Calculated properties

ordered Ga0.25Al0.75Sb in Amm2; r2SCAN (remark: without LO-TO splitting); highest Γ-point phonon frequency: 338 cm-1
BaCrF6 in R-3m; r2SCAN+rVV10; maximum local spin moment: 1.779 Bohr magnetons